{"compound": "CGe2Si2Sn", "space_group": "P3m1", "method": "PBE0", "calculated maximum bandgap in the neighbourhood of the Fermi energy [eV]": 0.839, "calculated gap between the highest occupied and lowest unoccupied levels [eV]": 0.839}
{"compound": "K2WO4 (potassium tungstate)", "space_group": "C2/m", "system": "point defect V(O)^× (site 1 of 3), 28-atom supercell, referenced to the pure elements", "method": "r²SCAN+D3(BJ)", "remark": "doubtful: it includes the strain energy of another functional's geometry", "formation energy [eV]": 5.13}
{"compound": "indium gallium antimonide (In2Ga3Sb5)", "space_group": "Imm2", "method": "PBEsol", "remark": "without LO-TO splitting", "highest optical phonon frequency at Γ [1/cm]": 213}
{"compound": "intermetallic Fe2Co3PtNi2", "space_group": "Fmm2", "method": "PBEsol", "mean Co–neighbor distance (12 nearest neighbors) [angstrom]": 2.511}
{"compound": "Nb5Te4", "space_group": "I4/m", "system": "(001) surface, 3.6 Å film", "method": "LDA", "calculated Eg [eV]": 0.00}
{"compound": "intermetallic TiTaAl4", "space_group": "Amm2", "system": "(010) surface plane, thickness t = 7.9 Å", "method": "PBE", "density of electronic states g(E) within roughly 0.2 eV on either side of the Fermi level [states/eV per atom]": 0.518}
{"compound": "GeSiO4", "space_group": "P21/c", "system": "(010) surface, 6.5 Å film", "method": "PET-OMAD-S (machine-learned potential)", "E_surf [J/m2]": 1.13}
{"compound": "In3P2As", "space_group": "Imm2", "system": "(100) surface, 4.2 Å film", "method": "LDA", "E_surf [J/m2]": 0.61}
{"compound": "K2S", "space_group": "Fm-3m", "method": "LAK", "calculated Eg [eV]": 2.69}
{"compound": "ZrSiO4", "space_group": "Pmc21", "method": "PBE", "density [g/cc]": 2.884, "average distance from each atom to its closest neighbor [angstrom]": 1.759, "lattice parameter along the a axis [angstrom]": 5.990, "b-axis lattice constant [angstrom]": 8.289, "lattice parameter c [angstrom]": 4.251, "mean Zr–neighbor distance (4 nearest neighbors) [angstrom]": 2.037, "lab value": "ZrSiO4 (zircon, I41/amd): density = 4670 kg/m³"}
{"compound": "PtS2 (platinum disulfide)", "space_group": "P-3m1", "system": "2D form, 3 monolayers", "method": "PBE", "ionization energy [eV]": 5.41}
{"compound": "magnesium hafnium oxide (MgHf2O5)", "space_group": "Cmcm", "method": "PBE", "remark": "doubtful", "conduction-band effective mass [m0]": 0.48}
{"compound": "SrPbBa2Ti4O12", "space_group": "I4/mmm", "method": "PBEsol", "remark": "doubtful", "conduction-band effective mass [m0]": 0.59}
{"compound": "trigonal tellurium", "space_group": "P3221", "system": "point defect Cl(Te), on 1 of 27 sublattice sites", "method": "PBE+D3(BJ)", "substitution energy [eV]": -0.20}
{"compound": "TiSi (titanium monosilicide)", "space_group": "Cmmm", "system": "point defect V(Si)^×, titanium-rich, 32 atoms/cell", "method": "PET-OMat-S (machine-learned potential)", "formation energy [eV]": 0.77}
{"compound": "Al2AsGa2P3", "space_group": "Cm", "method": "PBE", "calculated minimum direct energy gap [eV]": 1.423}
{"compound": "TiV3O8", "space_group": "Immm", "system": "(001) surface, 9.8 Å film", "method": "PBE", "density of electronic states g(E) within roughly 0.2 eV on either side of the Fermi level [states/eV per atom]": 0.389, "spin polarization near the Fermi level [%]": 99.79, "largest single-site spin moment (m_max) [Bohr magnetons]": 1.150}
{"compound": "GeNiSi", "system": "(110)-oriented film, ~8 Å thick", "method": "PBEsol", "density of electronic states g(E) within roughly 0.2 eV on either side of the Fermi level [states/eV per atom]": 0.284}
{"compound": "manganese copper arsenide (Mn3CuAs2)", "space_group": "P4mm", "system": "point defect P(As) (next to 4 Cu and 5 Mn), doped with 25% phosphorus", "method": "r2SCAN", "density of electronic states g(E) within roughly 0.4 eV on either side of the Fermi level [states/eV per atom]": 0.415, "spin polarization near the Fermi level [%]": 13.29, "total spin magnetic moment of the cell [Bohr magnetons]": 16.04, "largest single-site spin moment (m_max) [Bohr magnetons]": 3.747}
{"compound": "Cd2HgZn2SeS4", "space_group": "Cm", "method": "PET-OMAD-S (machine-learned potential)", "cell volume per atom [Å³ per atom]": 23.1}
{"compound": "CGeSn2", "space_group": "Pmn21", "system": "point defect B(C), on 1 of 8 sublattice sites", "method": "PBEsol", "density of electronic states g(E) within roughly 0.4 eV on either side of the Fermi level [states/eV per atom]": 0.087}
{"compound": "Na3TaS4 (sodium tetrathiotantalate)", "space_group": "P-43m", "system": "point defect V(S)^×, 32-atom supercell, referenced to the pure elements", "method": "LDA", "remark": "doubtful: it includes the strain energy of another functional's geometry", "formation energy [eV]": 3.84}
{"compound": "Ge2Si2TaTi", "space_group": "F222", "system": "(110) surface plane, thickness t = 8.5 Å", "method": "r2SCAN", "calculated Eg [eV]": 0.00}
{"compound": "BiCa12O3P2Sb3", "space_group": "Fmm2", "method": "PBE", "remark": "doubtful: it includes the strain energy of another functional's geometry", "excess enthalpy over a mechanical mixture of I4mm Ca4BiSbO and I4mm Ca4PSbO [meV per atom]": 5.618}